crystal; space group; case; functional; remark; result
amorphous GaZnO_x (Ga/Zn = 1/2); -; O atom (of those within 4 Å) whose 1s level changes most at an O vacancy holding one H (charge +1); r2SCAN ΔSCF; "not checked against measurements; a learned potential made the glass; some sites include a lasting rearrangement of the glass"; site-to-site variation (1σ) in the O 1s core-level shift across 5 sites 0.29 eV
amorphous phase of In-Ga-Zn-O with 1:3:6 cation stoichiometry; -; "O atom (bonded to 1 In, 1 Ga and 2 Zn; 3.17 Å from the defect) at an O vacancy holding two H (charge 0; as two H on metals; the missing O was bonded to 1 Ga and 3 Zn; nearest metals Zn at 2.0 Å, Zn at 2.1 Å, Ga at 2.6 Å, Zn at 2.8 Å and Zn at 3.3 Å)"; LAK on r2SCAN geometries; "such values missed their lab check; a learned potential made the glass"; ¹⁷O NMR quadrupolar coupling parameter C_Q -2.87 MHz
tausonite (SrTiO3); -; substitutional Na on the Ti site; r2SCAN with HSE06 band edges + a polaron self-interaction correction; a charge may not be stable; "ZPL energy for electron capture by the -2 charge state 2.87 eV; reorganisation energy λ for electron capture by a centre of charge -2 1.32 eV; mean energy of the phonons coupled to electron capture by a center of charge -2 59 meV; lower limit of the Huang-Rhys parameter for electron capture at q = -2 22.5; classical electron capture barrier ΔEb (initial charge -2) 0.46 eV; emission linewidth at 300 K for electron capture by the -2 charge state 0.73 eV"
Ti5Si3; P63/mcm, No. 193; Ta diffusion by exchange with a vacancy, substitutional on the Ti site, paired with a Ti vacancy, chemical potentials limited by the elemental phases or spontaneous vacancy formation, competing compounds neglected; optB86b-vdW on r2SCAN geometries; "the same calculation in r2SCAN missed its lab check; diffusion in real samples may be far faster"; "Ti-rich activation energy for diffusion via equilibrium vacancies 5.85 eV; Si-rich activation energy for diffusion via equilibrium vacancies 4.61 eV"
reaction 4/3 Al(C2H5)3(g) + NiCp(NO)(g) → NiAl(s) + 1/3 AlCp(g) + 2/3 CpH(g) + 4 C2H4(g) + 5/3 H2(g) + NO(g); -; -; ωB97M-V with measured sublimation enthalpies and rev-vdW-DF2's formation energy of the solid; this method missed its lab check; reaction enthalpy at 298 K 1.70 eV
amorphous phase of In-Ga-Zn-O with 1:1:4 cation stoichiometry; -; "Zn atom (bonded to 4 O and 1 H; to 5 O without the defect; 1.83 Å from the defect) at interstitial H (charge -1; as H on metal; nearest metals Zn at 1.7 Å, Zn at 1.8 Å, Zn at 2.4 Å, Zn at 2.6 Å and Zn at 2.6 Å)"; HSE06 on r2SCAN geometries; "such values missed their lab check; a learned potential made the glass; usually not the lowest form at this charge"; nuclear quadrupole coupling constant C_Q of ⁶⁷Zn 11.8 MHz
amorphous In-Ga-Zn oxide (In:Ga:Zn = 2:1:2); -; O atom (bonded to 2 In and 2 Ga at 1.89 to 2.27 Å), defect-free, quenched sample 4; r2SCAN with semicore states; "such values missed their lab check; a learned potential made the glass"; ¹⁷O NMR quadrupolar coupling parameter C_Q -2.58 MHz
the reaction Mo((CH3)3CN)2(N(CH3)2)2* → Mo((CH3)3CN)2(N(CH3)2)* + N(CH3)2* on Mo(110) precovered with 4.6 O per nm²; -; 1.75 nm² cell; rev-vdW-DF2; -; "Mo-N separation at the saddle point for the dissociating bond 2.83 Å; TS imaginary mode frequency with a frozen slab (absolute value) 205 cm-1; transition-state net Bader charge of the adsorbate -1.48 e; zero-point energy contribution to the forward activation barrier -0.05 eV"
gaseous Ru(chd); -; name: (1,3-cyclohexadiene)ruthenium; ωB97X-D3(BJ); -; zero-point energy 3.409 eV
missing oxygen atom in an amorphous InGaZnO4 network quenched at 3 K/ps; -; mean over sites, EF = E_CBM, vs. ½O2; r2SCAN meta-GGA; "a learned potential made the glass; not checked against measurements"; charged-state formation energy (q = +2) 3.11 eV
amorphous In-Zn oxide (In:Zn = 1:1); -; O atom (bonded to 2 In and 2 Zn at 1.99 to 2.16 Å), defect-free, quenched sample 4; LAK on r2SCAN geometries; "such values missed their lab check; a learned potential made the glass"; ¹⁷O NMR quadrupolar coupling parameter C_Q 3.25 MHz
hydroxylated monoclinic HfO2(-111), with 2.3 terminal OH and 2.3 bridging OH per nm²; -; "band of the O-H stretch of weakly hydrogen-bonded OH bonded to Hf (the higher in wavenumber of 2 such; one mode per cell) at the reacting site after the step O-H* + HfI4 → O-HfI3* + HI, 1.3 nm² cell"; rev-vdW-DF2; the product may have lower forms; d_avg of the bonds involved in the stretching mode 0.974 Å